r²SCAN+rVV10 predicts that the reaction Ru(chd)(CO)3 → Ru(chd)(CO)2* + CO* (Ru(chd)(CO)3 = tricarbonyl(1,3-cyclohexadiene)ruthenium) at a full inhibitor layer of ethanol (bound by EtOH → C2H5O* + ½ H2; 5.7 per nm²), less one molecule per cell, on clean Ru(0001) surface (1.57 nm² supercell) (remark: the inhibitors move aside, over an unknown barrier) has a TS Ru···C distance, shorter reacting contact of 1.88 Å and a longer forming-or-breaking Ru-C distance at the TS of 2.82 Å.